Simulation summary

Si0.5Ge0.5(100)-(2×1), with one Cl on each dimer atom, one impact of a neutral 35 eV Ar atom, incident along the normal, aimed at a point 0.1 Å from the highest atom, which is Cl, on a line that passes 0.10 Å from Cl 2.0 Å above the top and 0.75 Å from Ge at the top, slab at 0 K, depths below the host's highest atom, negative above it | r²SCAN molecular dynamics (remark: one trajectory, not a mean) | net potential-energy increase ΔEp after 53.5 fs: 5.10 eV | net potential-energy increase ΔEp after 75.4 fs: 14.78 eV | net potential-energy increase ΔEp after 99.5 fs: 15.44 eV | net potential-energy increase ΔEp after 123.8 fs: 19.95 eV | net potential-energy increase ΔEp after 165.8 fs: 23.27 eV | net potential-energy increase ΔEp after 500.9 fs: 16.22 eV